Computed values

formula; symmetry; method; remark; ω_max(Γ) [cm^-1]
B2 AlPt; Pm3̄m; AM05; without LO-TO splitting; 232